Calculated properties

Calculations on Ni3Pd3CoMn (P-4m2) ([001] axis strained uniaxially by -1%) with PBEsol yield a unit-cell parameter a of 3.679 Å, a lattice constant c of 7.325 Å, a theoretical density of 10.20 g/cm3, a nearest-neighbor distance averaged over all atoms of 2.531 Å, a shortest Co nearest-neighbour distance of 2.500 Å and a first-shell Co bond distance (max.) of 2.602 Å.